According to revPBE+D3, ordered AlP₀.₂₅Sb₀.₇₅ in Pmm2, orthorhombic has a hole effective mass (harmonic mean over directions) of 0.336 m_0.